Crystal; Space group; Case; Functional; Remark; Electron band mass [m_0]
GeSi2N4; Pm, monoclinic; -; GFN1-xTB (tight binding); doubtful; 1.32
ordered Sc0.5Ga0.125Al0.375N; Pm, monoclinic; uniaxial strain ε = +2% along [100]; mBJ; doubtful; 0.42